DFT results

Q: What does the study of a defect (r2SCAN, against HSE06's band edges, with one trapped carrier's self-interaction removed) give for interstitial Cl in hexagonal Sn3BaO4 (space group P-62c)?
A: The defect formation energy E_f (E_F at midgap, most favorable chemical potentials) is 2.80 eV and the interstitial E_f at E_F = E_g/2 (elemental chemical potential) is 0.33 eV.

Q: What does the study of a defect (r2SCAN, against HSE06's band edges) give for Bi-site Co in gamma-MoBi2O6?
A: The defect formation energy E_f (E_F at midgap, most favorable chemical potentials) is 1.89 eV.

Task: estimate the the study of a defect (r2SCAN, against HSE06's band edges, with one trapped carrier's self-interaction removed) result for interstitial Zn in brookite (TiO2).
Answer: defect formation energy E_f (E_F at midgap, most favorable chemical potentials) -1.19 eV and interstitial E_f at E_F = E_g/2 (elemental chemical potential) -1.19 eV

Q: What does the study of a defect (r2SCAN, against HSE06's band edges) give for Cu-site Au in monoclinic GaIn2Cu3Se6 (space group C2)?
A: The defect formation energy E_f (E_F at midgap, most favorable chemical potentials) is 0.42 eV.